C20H8S2 [P2_1/c, #14], at a pressure of 2 GPa
functional: HSE06+D3
calculated band gap: 2.48 eV

Se3Ta2 [P2_1/m, #11], +1.5% uniaxial deformation along [100]
functional: r2SCAN
volume: 20.5 Å³/atom